DFT results

- RhSrBaH₅ (space group Imm2, no. 44), +2.4% [100] uniaxial strain, lateral dimensions fixed: DFT-PBEsol harmonic mean of the directional hole effective masses 1.118 m₀, strain energy Es 1.014 meV per atom, uniaxial tensile stress (negative in compression) 1.433 GPa
- Hg₂RbCsSbP (space group P3̄m1, no. 164): SOGGA formation energy per atom -0.27 eV/atom
- LuBaP₂O₈ (space group P3̄m1, no. 164), under 4 GPa pressure: r2SCAN+SOC near-Fermi-level density of states (DOS, window half-width ≈ 0.4 eV) 0.794 states/eV per atom
- CsSbTe₂ (space group R3m, no. 160): vdW-DF2 bulk modulus 23 GPa